First-principles data

With PBE, we obtain for the Na$_4$ZrCO$_6$(1 0 0) surface (C2) (d$_{slab}$ = 9.3 Å) an electron affinity χ of 1.51 eV.
With PBEsol, we obtain for the Ta$_2$O$_5$(0 1 0) surface (Pmmn) (d$_{slab}$ = 13.1 Å) an electron affinity χ of 4.65 eV. Experimentally, Ta2O5 (phase not stated) has an electron affinity of 3.3 eV.